Compound, Symmetry, System, Method, Remark, Result
MoW2O6, "P-31m, no. 162", -, LDA, doubtful: it includes the strain energy of another functional's geometry, ΔE_f -2.23 eV per atom
ZnSiCl6, "R-3, no. 148", -, GW (G₀W₀@r²SCAN), -, computed energy gap 4.64 eV
NbWS4, "P-6m2, no. 187", -, r²SCAN+D3(BJ), -, ΔE_f -1.11 eV per atom
V4Fe5Ga, P4/mmm, -, PET-OMat-S (machine-learned potential), -, compression modulus 182 GPa
ZnPt, "Pmmn, no. 59", -, PBEsol, -, density ρ 15.11 g/cm3; mean distance to the closest neighbouring atom 2.600 angstrom; unit-cell edge length a 2.816 angstrom; lattice parameter b 4.546 angstrom; length of lattice vector c 4.473 angstrom; mean distance d_avg of the 12 nearest atoms from the Zn site 2.728 angstrom
HfTa2S2Se4, P3m1, -, optB88-vdW, -, density of electronic states g(E) within roughly 0.2 eV on either side of the Fermi level 0.609 states/eV per atom
Sc6TeSe4, "C2/m, no. 12", -, HISS, -, density of electronic states g(E) within roughly 0.4 eV on either side of the Fermi level 0.397 states/eV per atom
NiPtFeMn, "Pmmm, no. 47", +0.75% (001) biaxial strain, PBEsol, -, magnetization M 0.00 μ_B/atom
C16H11IO, "P1, no. 1", 1 GPa, DD-PBE0, -, computed energy gap 3.63 eV
PdPt2Fe8Mn, "Amm2, no. 38", strained +2.25% in shear between [001] and [010], MACE-MPA-0 (machine-learned potential), not the ground state, ΔE vs. the undeformed cell 0.324 meV per atom; τ 0.363 GPa
germanium disulfide, "I-42d, no. 122", +1% (100) biaxial strain, HSE06, -, "computed minimum direct band gap 3.848 eV; reciprocal of the direction-averaged inverse hole effective mass 0.680 m0; ΔE vs. the undeformed cell 0.893 meV per atom; average in-plane normal stress (+ tensile, − compressive) 0.573 GPa"
InAl2Co4Mn, "Pmmm, no. 47", -, r²SCAN, doubtful, density of electronic states g(E) within roughly 0.2 eV on either side of the Fermi level 0.362 states/eV per atom; spin polarization near E_F 49.90 %; largest single-site spin moment (m_max) 3.321 Bohr magnetons
ordered In0.5Ga0.5BN2, "P3m1, no. 156", -, PBEsol, -, lowest zone-center optical phonon frequency (negative if imaginary) 68.92 cm^-1; strong optical absorption onset E_onset at 10 μm⁻¹ 3.002 eV; reflectance at 589 nm 20.30 %; n at 589 nm 2.622; k at 589 nm 0.204; n at 193 nm 2.723
Au4LaBa3, "P4/mmm, no. 123", -, r²SCAN, -, atomic volume 30.4 A^3/atom
KTaN2, Fd-3m, -, TASK, -, median optical transition energy 5.855 eV
PbSrCl6, "R-3, no. 148", -, PBEsol, -, G_Hill 4.01 GPa; Young's modulus (Voigt–Reuss–Hill average) 9.82 GPa; single-crystal elastic constant C11 4.47 GPa; single-crystal elastic constant C12 1.10 GPa; single-crystal elastic constant C13 5.80 GPa
AlAuAg2, "P4/mmm, no. 123", -, PBEsol, without LO-TO splitting, highest Γ-point phonon frequency 252 cm^-1
SnHgCu2S2Se2, "P1, no. 1", 2 GPa, r²SCAN, -, unit-cell edge length a 6.858 angstrom; lattice parameter b 6.906 angstrom; length of lattice vector c 7.960 angstrom; density ρ 6.223 g/cm3; mean distance to the closest neighbouring atom 2.358 angstrom; d_min(Sn–first shell) 2.443 angstrom
ReAu3Cu, C2/c, -3% biaxial strain in the (100) plane, MACE-MPA-0 (machine-learned potential), "doubtful: the cells may differ in a second way, such as a distortion that only some of them made, so their differences needn't come from the stated change", "ΔE vs. the undeformed cell 5.355 meV per atom; average in-plane normal stress (+ tensile, − compressive) -2.602 GPa"
InPd5Zr, "P4/mmm, no. 123", -, SG4, -, density of electronic states g(E) within roughly 0.2 eV on either side of the Fermi level 0.244 states/eV per atom; G_Hill 60.60 GPa; Young's modulus (Voigt–Reuss–Hill average) 160.5 GPa; single-crystal elastic constant C11 209.0 GPa; single-crystal elastic constant C12 127.1 GPa; single-crystal elastic constant C13 128.1 GPa
C6H14N4O4Te2, "P-1, no. 2", -, r²SCAN+D3(BJ)-ATM, doubtful, reciprocal of the direction-averaged inverse hole effective mass 1.432 m0
V3Sb2, "R-3m, no. 166", -, PBEsol, -, density of electronic states g(E) within roughly 0.2 eV on either side of the Fermi level 0.897 states/eV per atom
AlLaSe2, "Cm, no. 8", 3 GPa, r²SCAN0, doubtful, computed energy gap 1.58 eV
C8H18N2Te4, C2/m, -, rVV10, -, computed energy gap 0.46 eV